Si(100)(2×1) with two H atoms per dimer (one on each Si), etch step (*Si)2(*SiH)SiH + HCl(g) → (*Si)(*SiH)SiHCl + *SiH (HCl breaking the Si-Si back bond; biaxially strained by -2%), 1.14 nm² supercell
functional: HSE06-D3(BJ)//r2SCAN+rVV10
remark: its k-points omit Γ, so the gap may be too wide
calculated band gap of the thin slab before the reaction step, including surface states: 2.11 eV
slab HOMO energy vs. vacuum before the reaction step: -5.29 eV
E_LUMO (slab, before reaction, vs. vacuum): -3.18 eV
calculated post-step slab gap (thin slab, incl. surface states, free of gaseous products): 2.11 eV
slab HOMO energy vs. vacuum after reaction, with any gas-phase product removed: -5.54 eV
lowest unoccupied energy level of the slab relative to vacuum after the reaction step and removal of any gaseous product: -3.43 eV

amorphous SiO2 with a surface concentration of 1.4 free –OH sites/nm², etch step (*O)3Si(OH) + HF(g) + HF(g) → (*O)2SiF(OH) + *OH + HF(g) (HF breaking the Si-O back bond, with a second HF as the proton's relay), four-coordinate Si site, Si-O = 1.62/1.64/1.64/1.66 Å in the initial state, 1.66 Å bond dissociates, 1.45 nm² periodic cell
functional: HSE06-D3(BJ)//r2SCAN+rVV10
remark: one patch of a glass that a learned potential made; one site of one small amorphous model; other bonds change too; the surface is metastable, as it has a lower form
calculated energy gap Eg of the thin slab with its surface states at the transition state: 6.70 eV
calculated post-step slab gap (thin slab, incl. surface states, free of gaseous products): 7.10 eV
slab HOMO energy vs. vacuum after reaction, with any gas-phase product removed: -8.61 eV
lowest unoccupied energy level of the slab relative to vacuum after the reaction step and removal of any gaseous product: -1.50 eV